DFT-PBE predicts that a neutral Sn vacancy (V_Sn) (site 2 of 2) in Sn4Ge2HfSiO16 (Fmmm, #69) (24-atom host supercell) has a total magnetic moment per cell of 3.995 μB and a maximum local spin moment of 0.427 μB. DFT-PBE predicts that a N atom occupying an O lattice site (N_O) (next to 2 Si and 1 Ti) in TiSiO4 (P2/c, #13) (doped with 12.5% nitrogen) has a total magnetic moment per cell of 1 μB and a maximum local spin moment of 0.529 μB.